DFT results

crystal & space group & case & theory & calculated energy gap [eV] \\
\hline
orthorhombic In4PAs3 & Fmm2, #42 & - & HSE06 & 0.9 \\
tetragonal CdHgZn2Te4 & I-4, #82 & +2.25% uniaxial strain along [110], other dimensions held & HSE06@PBE & 1.2 \\